We ran DFT-r2SCAN on the (100) face of Sr2CuGe2O7 (P-42_1m, No. 113) (4.1 Å film) and found that its mean nearest-neighbour distance is 1.892 Å, its film thickness (nucleus to nucleus) is 2.525 Å and its minimum atomic pair distance r_min is 1.720 Å.
We ran DFT-r2SCAN on the (11-20) face of LaRu intermetallic (P6_3/mmc, No. 194) (7.3 Å film) and found that its mean nearest-neighbour distance is 2.655 Å, its film thickness (nucleus to nucleus) is 4.793 Å and its minimum atomic pair distance r_min is 2.422 Å.